DFT results

At the MACE-MPA-0 (machine-learned potential) level, SnSi<sub>3</sub>S<sub>8</sub> in Pmmm, no. 47 (remark: without LO-TO splitting) shows a highest-frequency Γ mode without LO–TO splitting of 394 1/cm.